{"formula": "V-Rh-Ir compound V2RhIr", "sg": "Amm2", "xc": "r²SCAN", "N(E_F) with SOC [per eV per atom]": 0.40, "cohesive energy including spin-orbit coupling [eV per atom]": 5.76}
{"formula": "Pb3SeS2", "sg": "C2/c", "xc": "r2SCAN+rVV10", "electron effective mass [m_0]": 0.18}
{"formula": "KCo2SbCl8", "sg": "R-3", "xc": "r2SCAN+U+rVV10", "Co quadrupolar coupling constant C_Q (absolute value) [MHz]": 8.61, "highest nuclear quadrupole resonance frequency of cobalt [MHz]": 1.85, "principal component of the electric field gradient at the antimony site [×10²¹ V/m²]": -0.59, "Sb-site field-gradient asymmetry parameter": 0.00, "Sb quadrupolar coupling constant C_Q (absolute value) [MHz]": 7.75, "highest nuclear quadrupole resonance frequency of antimony [MHz]": 2.32}
{"formula": "Np(PO4)F", "sg": "Pnma", "xc": "r2SCAN+U", "maximum sphere-projected spin moment [μ_B]": 2.60, "energy of the lowest competing magnetic order relative to the lowest altermagnetic order [meV per magnetic atom]": -1.8}
{"formula": "CaCoSi2O6", "sg": "C2/c", "xc": "r2SCAN+U", "antiferromagnetic-to-paramagnetic transition temperature [K]": 16, "mean-field ordering temperature [K]": 28, "paramagnetic Curie–Weiss temperature [K]": 13, "magnon band width [meV]": 8.2, "maximum spin-wave velocity [km s⁻¹]": 0.92}
{"formula": "K2ReCl5F", "sg": "I4mm", "xc": "r2SCAN+rVV10 shifted to the HSE06 gap", "refractive index n (λ → ∞)": 1.79, "clamped-ion dielectric permittivity ε(∞)": 3.21, "n(589 nm)": 1.84, "Δn(λ → ∞)": 0.078, "Δn at 589 nm": 0.095, "Abbe no.": 21}
{"formula": "lanthanum manganese antimonide LaMnSb2", "sg": "P4/nmm", "xc": "r2SCAN+rVV10", "N(E_F) with SOC [per eV per atom]": 0.24}
{"formula": "YRhCuAu", "sg": "Pmmm", "xc": "r²SCAN", "volume [Å3/atom]": 17}